| Formula | Space group | experimental value | Method | Result |
|---|---|---|---|---|
| MnSO4 | Cmcm | - | r2SCAN+U, by a search for non-collinear orders | net magnetisation with non-collinear spins allowed 0.00 μB per formula unit |
| NbGe3 | P-1 | - | r²SCAN | density 7.15 g cm⁻³; energy relative to competing phases 93 meV/atom; cohesive energy Ec 4.67 eV per atom; density of states at the Fermi level 0.33 per eV per atom |
| alpha-PbO2-type germanium oxide | - | GeO2 (rutile, P42/mnm): band gap = 4.6 eV | DD-RSH-CAM with spin-orbit coupling | calculated bandgap energy 5.24 eV |
| Au5BO4 | P2/c, #13 | - | r²SCAN | density 12.36 g cm⁻³; energy relative to competing phases 62 meV/atom; cohesive energy Ec 4.10 eV per atom; density of states at the Fermi level 0.11 per eV per atom |